First-principles data

Si(100)(2×1)-Cl, one Cl atop each dimer atom, etch step (*Ge)2SiCl2 + HCl(g) → (*Ge)SiCl3 + *GeH (HCl breaking the Si-Ge back bond; once the site has reacted with 1 Cl2; Ge in place of two of the site's Si neighbours), 1.18 nm² surface cell by r²SCAN+rVV10 (remark: includes the strain of a crowded layer) -> zero-point vibrational energy correction to the barrier from the adsorbed state -0.07 eV, ZPE correction to the transition-state energy (vs. separated reactants) -0.05 eV, ΔZPE of adsorption before reaction 0.02 eV, change in zero-point energy from the separated reactants to the product 0.06 eV
α-cristobalite SiO2(101) surface with 4.9 single silanols/nm², etch step (*O)3Si(CF3) + HF(g) → (*O)2SiF(CF3) + *OH (HF breaking the Si-O back bond), 1.63 nm² surface cell by r²SCAN+rVV10 -> ZPE(TS) − ZPE(adsorbed reactant) -0.08 eV, zero-point energy correction to the TS energy with respect to the isolated reactants 0.00 eV, ΔZPE for reactant adsorption 0.08 eV, zero-point vibrational energy (ZPVE) contribution to the reaction energy from isolated reactants to product 0.08 eV